First-principles data

r²SCAN+rVV10 predicts that a-GeSiS (atomic ratio Ge:Si:S = 25:39:36) (remark: a learned potential made the glass) has a constant-volume specific heat (harmonic approximation, 100 K) of 0.274 J/(g K), a constant-volume specific heat (harmonic approximation, 150 K) of 0.377 J/(g K), a constant-volume specific heat (harmonic approximation, 200 K) of 0.447 J/(g K), a constant-volume specific heat (harmonic approximation, 250 K) of 0.493 J/(g K), a constant-volume specific heat (harmonic approximation, 300 K) of 0.523 J/(g K) and a constant-volume specific heat (harmonic approximation, 400 K) of 0.558 J/(g K).
r²SCAN+rVV10 predicts that a-SbS (atomic ratio Sb:S = 33:67) (remark: a learned potential made the glass; this method failed its lab check; its conductivities tend to be low) has an Allen-Feldman thermal conductivity at room temperature of 0.197 W m⁻¹ K⁻¹ and a thermal diffusivity κ/(ρc) at room temperature of 0.140 mm²/s.
r²SCAN+rVV10 predicts that a-Zr–Ta–Al–Hf–O (10.6 at.% Zr, 9 at.% Ta, 8.7 at.% Al, 5 at.% Hf and 66.7 at.% O) (remark: a learned potential made the glass; this method failed its lab check; its conductivities tend to be low) has an Allen-Feldman thermal conductivity at room temperature of 0.874 W m⁻¹ K⁻¹ and a thermal diffusivity κ/(ρc) at room temperature of 0.356 mm²/s.
r²SCAN gives amorphous Zr62Si38 (remark: a learned potential made the glass) a ρKG(300 K) of 219 μΩ-cm.
r²SCAN+rVV10 predicts that a-Al–Hf–La–O (14.9 at.% Al, 14.1 at.% Hf, 8.2 at.% La and 62.8 at.% O) (remark: a learned potential made the glass; this method failed its lab check; its conductivities tend to be low) has a vibrational thermal conductivity at 600 K in the Allen–Feldman model of 0.958 W m⁻¹ K⁻¹.
r²SCAN with HSE06's shift gives amorphous Si66Ca34 oxynitride with 33% N (remark: a learned potential made the glass) a calculated Tauc gap of 5.282 eV and a real part of the refractive index at 633 nm of 1.743.
r²SCAN predicts that F replacing O in a-HfO₂ (site-averaged, EF at the VBM, chemical potentials referenced to molecular F₂ and O₂) (remark: the same calculation in HSE06 failed its lab check; a learned potential made the glass) has a formation energy E^f[X^q] at q = +1 of -2.71 eV, a formation energy E^f[X^q] at q = 0 of 1.35 eV and a formation energy E^f[X^q] at q = -1 of 5.30 eV.
HSE06 gives Co in an interstitial position in a-AlN (remark: this method failed its lab check in oxides; a learned potential made the glass) a standard deviation of the thermodynamic transition level ε(+2/+1) with respect to the VBM, over sites of 0.41 eV and a standard deviation of the thermodynamic transition level ε(+1/0) with respect to the VBM, over sites of 0.26 eV.